Calculated properties

1. (1̄11) facet of monoclinic HfO₂ hydroxylated to 2.3 terminal and 2.3 bridging OH sites per nm², band of the O-H stretch of OH bonded to Hf (2 modes per cell) at the reacting site before the step Mo(CO)6 → Mo(CO)5* + CO, 1.3 nm² per periodic cell: GGA-PBEsol (remark: such values missed their lab check in r2SCAN+rVV10) harmonic wavenumber (intensity-weighted mean) 3704 cm-1